[HISS] monoclinic HfO2 [P21/c], Hg on Hf's site, net spin 1 μB at charge -3 and 0 μB at charge -4, in a metastable form at charge -4 (remark: one charge is never the lowest (negative U); such values missed their lab check): E_abs for electron photoemission to the conduction band from q = -4 (vertical) = 2.94 eV